DFT-HSE06 predicts that BN (boron nitride) in No. 194 has a theoretical bandgap energy of 2.64 eV. In experiments on BN (hexagonal (α-BN), P63/mmc), the band gap is 6.0 eV (approximate). PBEsol+SOC predicts that beta-lithium nitride in No. 194 has a theoretical bandgap energy of 1.22 eV. Experiment gives Li3N (P6/mmm) a band gap of 2.2 eV (300 K).